Computed values

a 4-layer stack of BN in Ab Ba Ab Ba stacking, sites lettered from the bottom, anions in capitals | rev-vdW-DF2 (remark: not checked against measurements; this method probably binds layers somewhat too strongly) | areal binding energy per interlayer interface: 21.01 meV/Å^2